formula & case & method & remark & result \\
\hline
bare tetragonal W2N(001), of the β-Mo2N type & ordered monolayer of the amine C8H19N (R-NH2 → RNH2*, R = octyl), 3.64 molecules per nm², 2 per cell & rev-vdW-DF2 & this kind of calculation missed its lab check; such changes were mostly too negative & ΔWF upon coating -2.23 eV \\
clean MgO(100) & ordered monolayer of the sulfonic acid C8H18O3S (R-SO3H → RSO3* + H*, R = octyl, H* on a surface anion), molecular coverage 3.25 nm⁻², 2 per periodic cell & r²SCAN+rVV10 on rev-vdW-DF2 geometries & this kind of calculation missed its lab check; such changes were mostly too negative & change in work function after coating, taken as the vacuum-level step with band bending neglected 0.98 eV \\
clean RuAl(110) & ordered monolayer of the alcohol C10H5F17O (R-OH → RO* + ½ H2, R = 1H,1H,2H,2H-perfluorodecyl), molecular coverage 2.28 nm⁻², 2 per periodic cell & BEEF-vdW on rev-vdW-DF2 geometries & this kind of calculation missed its lab check; r2SCAN+rVV10's magnetism here may be an artefact; such changes were mostly too negative & ΔWF upon coating -0.72 eV \\
uncoated wurtzite-phase ZnO (10-10) & ordered monolayer of the sulfonic acid C6H6O3S (R-SO3H → RSO3* + H*, R = phenyl, H* on a surface anion), molecular coverage 2.98 nm⁻², 1 per periodic cell & BEEF-vdW on rev-vdW-DF2 geometries & this kind of calculation missed its lab check; such changes were mostly too negative & change in work function after coating, taken as the vacuum-level step with band bending neglected -0.63 eV \\
theta-TaN(0001) terminated by Ta & ordered monolayer of the thiol C8H18S (R-SH → RS* + ½ H2, R = octyl), molecular coverage 5.38 nm⁻², 2 per periodic cell & rev-vdW-DF2 & this kind of calculation missed its lab check; such changes were mostly too negative & ΔWF upon coating -2.44 eV \\
unmodified gold (111) & ordered monolayer of the phosphonic acid C7H9O3P (R-PO(OH)2 → RPO3H* + ½ H2, R = benzyl), molecular coverage 4.58 nm⁻², 2 per periodic cell & BEEF-vdW on rev-vdW-DF2 geometries & this kind of calculation missed its lab check; such changes were mostly too negative; without the herringbone reconstruction & ΔWF upon coating -0.04 eV \\
bare Pd(111) & ordered monolayer of the phosphonic acid C10H6F17O3P (R-PO(OH)2 → RPO3H* + ½ H2, R = 1H,1H,2H,2H-perfluorodecyl), 3.05 molecules per nm², 1 per cell & optB88-vdW on rev-vdW-DF2 geometries & this kind of calculation missed its lab check; r2SCAN+rVV10's magnetism here may be an artefact; such changes were mostly too negative; noisy by about 0.05 eV & ΔWF upon coating 0.49 eV \\
clean TiN(100) & ordered monolayer of the alkyne C20H38 (R-C≡CH → RCC* + ½ H2, R = octadecyl), molecular coverage 4.48 nm⁻², 2 per periodic cell & optB88-vdW on rev-vdW-DF2 geometries & this kind of calculation missed its lab check; such changes were mostly too negative; noisy by about 0.05 eV & ΔWF upon coating 0.69 eV \\